Calculated properties

SrIn₂Se₄ (I422) / BEEF-vdW / mh* (harmonic average over directions): 0.794 m_e / Voigt–Reuss–Hill shear modulus: 13.85 GPa / E_VRH: 35.13 GPa / elastic stiffness constant C11: 35.40 GPa / elastic stiffness constant C12: 19.48 GPa
Mo3WO12 (P1), +1.5% biaxial strain in the (001) plane / HSE / V/N: 13.8 Å^3/atom